Simulation summary

Formula & Symmetry & Functional & Calculated electronic band gap [eV] \\
\hline
Mg2GeS4 & Fd-3m & HSE06 & 1.2 \\
GaAlI4 & I-4 & HSE06 & 3.5 \\